Compound, Symmetry, Case, Method, Remark, E_surf [J/m²], measured
CaF2-type platinum dialuminide (110) surface, -, 8.3 Å film, DFT (r2SCAN), -, 1.48, -
PdSn (100) surface, No. 62, 12.2 Å film, rev-vdW-DF2, doubtful: it includes the strain energy of another functional's geometry, 1.28, -
Ni2Ge, Pnma, "(001) surface, 7.3 Å film", DFT (LDA), doubtful: it includes the strain energy of another functional's geometry, 2.36, -
Sr2PH, P3m1, "(11-20) surface, 8.8 Å film", PET-OMAD-S (machine-learned potential), -, 0.55, -
SiO2 (silica), No. 33, "(100)-oriented surface, 5.1 Å film", LAK, doubtful: it includes the strain energy of another functional's geometry, 0.86, SiO2 (phase not stated): mean surface energy = 0.287 J/m²
ordered Ga0.75Al0.25As (010) surface, No. 8, 6.1 Å film, AM05, doubtful: it includes the strain energy of another functional's geometry, 0.71, -
wurtzite CdS, P63mc, "(11-20) surface, 4.1 Å film", PET-OMat-S (machine-learned potential), -, 0.27, -
zinc-blende BP, F-43m, "(110) surface, 11.3 Å film", DFT (PBEsol), doubtful: it includes the strain energy of another functional's geometry, 2.18, -
ordered InP0.6Sb0.4 (11-20) surface, No. 160, 8.7 Å film, DFT (r2SCAN), -, 0.48, -
beta-tellurium trioxide (11-20) surface, -, 10.1 Å film, MACE-MPA-0 (machine-learned potential), -, 0.87, -
Co2FeAl (110) surface, No. 123, 8.1 Å film, rVV10, doubtful: it includes the strain energy of another functional's geometry, 2.33, -
rock-salt titanium nitride (001) surface, -, 12.6 Å film, AM05, doubtful: it includes the strain energy of another functional's geometry, 1.44, -
TiW6 (110) surface, No. 12, 4.3 Å film, EAM (force field), -, 2.68, -
Ti2InC (11-20) surface, No. 194, 7.8 Å film, DFT (PBEsol), -, 2.47, -
B1 silicon carbide (001) surface, -, 12.2 Å film, DFT (LDA), -, 1.70, "SiC (hexagonal, P63mc): mean surface energy = 3 J/m²"
TiNbSi4, F222, "(110) surface, 4.1 Å film", DFT (PBEsol), -, 2.17, -